{"formula": "Rh", "case": "(0001) surface slab, ~13 Å thick, outermost Rh replaced by Pd", "xc": "LDA", "electron work function [eV]": 5.49}
{"formula": "1T-TiTe2", "case": "Ta substitutional on Ti (Ta_Ti), 1 out of 9", "xc": "rVV10", "substitution energy [eV]": 1.23}